DFT results

At the r2SCAN level, interstitial F in ZrC (space group Fm-3m) (another low site, F takes a site of C and pushes that atom out, F next to 6 Zr and 1 C, host C displaced off the lattice sites, 0.21 Å from the nearest ideal C site) shows a Bader charge of F of -0.88 e and a Bader volume of F of 10.8 Å³.
At the r2SCAN on r2SCAN+rVV10 geometries level, an F atom (bonded to Ta of the surface) of reacted CF3 (split into CF2 (on Ta) and F (on Ta)) on TaN(100) (cubic, clean, distorted) (at a coverage of 0.65/nm²) (remark: the thin slab distorts; the surface is metastable, as it has a lower form; other products may be lower) shows a Bader charge of F (ground state) of -0.69 e, a Bader charge of F (with the core hole, counting its charge) of 0.00 e and an adsorbate's gain of Bader electrons with the core hole (which overstates the charge transfer) of 0.33.
According to r2SCAN on r2SCAN+rVV10 geometries, an F atom (bonded to 2 Hf of the surface) of reacted F2 (split into 2 × F (on Hf)) on clean m-HfO₂(001) (at a coverage of 0.95/nm²) (remark: the surface is metastable, as it has a lower form; other products may be lower) has a Bader charge of F (ground state) of -0.74 e, a Bader charge of F (with the core hole, counting its charge) of 0.00 e and an adsorbate's gain of Bader electrons with the core hole (which overstates the charge transfer) of 0.27.
At the r2SCAN on r2SCAN+rVV10 geometries level, an F atom (bonded to Ta; F-Ta 1.90 Å; one of 4 alike) of intact adsorbed TaF5 on Si(100)-(2×1), with one OH and one H on each dimer, and every OH on the same side of the row (coverage 0.85 per nm²) (remark: the surface is metastable, as it has a lower form) shows a Bader charge of F (ground state) of -0.69 e, a Bader charge of F (with the core hole, counting its charge) of 0.03 e, an adsorbate's gain of Bader electrons with the core hole (which overstates the charge transfer) of 0.09 and a range of the initial-state F 1s shifts over the like atoms (highest less lowest) of 0.14 eV.
At the r2SCAN on r2SCAN+rVV10 geometries level, an F atom (in C5HF6O2; bonded to C; F-C 1.31 Å; one of 2 alike) of reacted hexafluoroacetylacetone (enol) (split into C5HF6O2 (on Ga and N) and H (on N)) on clean (10-10) surface of GaN (at a coverage of 1.01/nm²) (remark: other products may be lower) shows a Bader charge of F (ground state) of -0.65 e, a Bader charge of F (with the core hole, counting its charge) of 0.07 e, an adsorbate's gain of Bader electrons with the core hole (which overstates the charge transfer) of 0.18 and a range of the initial-state F 1s shifts over the like atoms (highest less lowest) of 0.16 eV.
According to r2SCAN, Ca on Zr's site next to F on O's site in monoclinic ZrO2 (space group P21/c) (charge -1, on the O site with 3 Zr at 2.05 to 2.16 Å, atom: F with 2 Zr at 2.11 to 2.24 Å, 1 Ca at 2.24 Å and 2 O at 2.50 to 2.63 Å, part of the defect) has a Bader charge of F (ground state) of -0.80 e.
According to r2SCAN, one fluorine atom introduced into the amorphous W₄N structure (in one cell, at the highest saddle of the easiest endless path, with nearby atoms W 2.03, W 2.11, W 2.12, W 2.58 Å away) (remark: a learned potential made the glass) has a Bader charge of F of -0.82 e, a rough partial volume of F of 10.8 Å³ and a largest displacement of a host atom (one of W) of 0.38 Å.
According to r2SCAN, a fluorine interstitial in molybdenum monocarbide (space group #187) (ground-state configuration, F adjacent to 3 Mo and 6 C) has a Bader charge of F of -0.70 e and a Bader volume of F of 6.3 Å³.
According to r2SCAN on r2SCAN+rVV10 geometries, an F atom (in ClFH; bonded to Cl) of reacted ClF3 (split into ClF (on H) and 2 × F (on Ge)) on (2×1)-reconstructed Ge(100) surface with each dimer atom capped by one H (at a coverage of 0.78/nm²) (remark: other products may be lower) has a Bader charge of F (ground state) of -0.49 e.
According to r2SCAN, one fluorine atom introduced into the amorphous Ru₇₀Ta₃₀ structure (in one cell, at the highest saddle of the easiest endless path, with nearby atoms Ta 2.04, Ta 2.06, Ru 2.24 Å away) (remark: a learned potential made the glass) has a Bader charge of F of -0.82 e, a rough partial volume of F of 11.6 Å³ and a largest displacement of a host atom (one of Ta) of 0.54 Å.
At the r2SCAN level, F trapped at a vacancy of V in V2N (space group P-31m) (F next to 3 V and 1 N) shows a Bader charge of F of -0.78 e and a Bader volume of F of 9.4 Å³.
According to r2SCAN on r2SCAN+rVV10 geometries, a surface F atom (bonded to Zr of the adsorbate; 0.7 Å above the adsorbate-free surface's top heavy atom) beside reacted ZrCp(NMe2)3 (split into C9H17FN2Zr (with F from the slab, with no bond to the surface) and C2H6N (on Si)) on SiO₂(101) (α-cristobalite, 4.9 F nm⁻²) (at a coverage of 0.61/nm²) (remark: other products may be lower) has a Bader charge of F (ground state) of -0.75 e and a Bader charge of F (with the core hole, counting its charge) of 0.00 e.
According to r2SCAN on r2SCAN+rVV10 geometries, an F atom (bonded to Si, and to Ti of the surface; one of 2 alike) of intact adsorbed SiF2 on clean (100) surface of TiN (at a coverage of 0.86/nm²) has a Bader charge of F (ground state) of -0.87 e, a Bader charge of F (with the core hole, counting its charge) of -0.11 e and an adsorbate's gain of Bader electrons with the core hole (which overstates the charge transfer) of 0.46.
According to r2SCAN, a fluorine interstitial in palladium (space group #225) (energetically preferred site, F with 4 neighboring Pd) (remark: run without spin, though r2SCAN would give the crystal moments) has a Bader charge of F of -0.63 e and a Bader volume of F of 8.1 Å³.
At the r2SCAN level, cleavage along a (100) plane decorated with F interstitials in molybdenum (space group #229) (fluorine sheet concentration 2.52/nm², equivalent to 1 in every 4 primitive planar cells, neutral supercell, to be split at an interlayer distance of 1.58 Å, F in the still intact crystal) (remark: r2SCAN probably overstates the clean faces' magnetism) shows a Bader charge of F of -0.82 e, a shortest F-Mo distance of 2.023 Å and an expansion normal to the sheet of 0.22 Å.
At the r2SCAN on r2SCAN+rVV10 geometries level, an F atom (in C4F5; bonded to C; F-C 1.31 Å; one of 2 alike) of reacted hexafluorobutadiene (split into C4F5 (on Mg and O) and F (on Mg)) on clean (100) surface of MgO (at a coverage of 0.71/nm²) (remark: other products may be lower) shows a Bader charge of F (ground state) of -0.65 e, a Bader charge of F (with the core hole, counting its charge) of 0.07 e and an adsorbate's gain of Bader electrons with the core hole (which overstates the charge transfer) of 0.15.